Computed values

We ran RPBE on a Cl interstitial defect in Al5Mo [R-3c, #167] (remark: not checked against measurements) and found that its formation energy above that of the most favorable Cl site, at the Al-rich extreme where the formation energy of a native defect falls to zero is 2.52 eV, its formation energy above that of the most favorable Cl site, at the Mo-rich extreme where the formation energy of a native defect falls to zero is 2.01 eV and its E_f − E_f,min for Cl sites at mid-range chemical potentials is 1.76 eV.
When Cl substituting for Al in Ru2Al3 [I4/mmm, #139] (the 4e Al site) is calculated with RPBE (remark: not checked against measurements), the formation energy above that of the most favorable Cl site, at the Ru-rich extreme where the formation energy of a native defect falls to zero is 0.00 eV, the formation energy above that of the most favorable Cl site, at the Al-rich extreme where the formation energy of a native defect falls to zero is 0.52 eV and the E_f − E_f,min for Cl sites at mid-range chemical potentials is 0.00 eV.
When interstitial Cl in Al2La [Fd-3m] is calculated with r2SCAN (remark: not checked against measurements), the formation energy above that of the most favorable Cl site, at the Al-rich extreme where the formation energy of a native defect falls to zero is 2.87 eV, the formation energy above that of the most favorable Cl site, at the La-rich extreme where the formation energy of a native defect falls to zero is 1.90 eV and the E_f − E_f,min for Cl sites at mid-range chemical potentials is 1.55 eV.
When off-center Cl on Al's site in Al4Ca [I4/mmm] (the 4d Al site) is calculated with PBEsol (remark: not checked against measurements), the formation energy above that of the most favorable Cl site, at the Al-rich extreme where the formation energy of a native defect falls to zero is 0.87 eV, the formation energy above that of the most favorable Cl site, at the Ca-rich extreme where the formation energy of a native defect falls to zero is 0.13 eV and the E_f − E_f,min for Cl sites at mid-range chemical potentials is 0.13 eV.
We ran PBEsol on Cl substituting for Al in Al3Hf [I4/mmm, #139] (the 2b Al site, D022 structure) (remark: not checked against measurements) and found that its formation energy above that of the most favorable Cl site, at the Al-rich extreme where the formation energy of a native defect falls to zero is 0.46 eV, its formation energy above that of the most favorable Cl site, at the Hf-rich extreme where the formation energy of a native defect falls to zero is 0.00 eV and its E_f − E_f,min for Cl sites at mid-range chemical potentials is 0.00 eV.
We ran r2SCAN on Cl substituting for Si in Ru2Si [Pnma, #62] (remark: not checked against measurements) and found that its formation energy above that of the most favorable Cl site, at the Ru-rich extreme where the formation energy of a native defect falls to zero is 0.00 eV, its formation energy above that of the most favorable Cl site, at the Si-rich extreme where the formation energy of a native defect falls to zero is 1.19 eV and its E_f − E_f,min for Cl sites at mid-range chemical potentials is 0.15 eV.
We ran RPBE on a Cl interstitial defect in Pd2Al3 [P-3m1, #164] (remark: not checked against measurements; a host atom left its site as it relaxed) and found that its formation energy above that of the most favorable Cl site, at the Pd-rich extreme where the formation energy of a native defect falls to zero is 0.00 eV, its formation energy above that of the most favorable Cl site, at the Al-rich extreme where the formation energy of a native defect falls to zero is 0.80 eV and its E_f − E_f,min for Cl sites at mid-range chemical potentials is 0.36 eV.
We ran PBEsol on Cl substituting for Si in titanium disilicide (TiSi2) [Cmcm, #63] (the 4c Si site whose nearest neighbor is Si at 2.38 Å) (remark: not checked against measurements) and found that its formation energy above that of the most favorable Cl site, at the Ti-rich extreme where the formation energy of a native defect falls to zero is 0.00 eV, its formation energy above that of the most favorable Cl site, at the Si-rich extreme where the formation energy of a native defect falls to zero is 0.10 eV and its E_f − E_f,min for Cl sites at mid-range chemical potentials is 0.00 eV.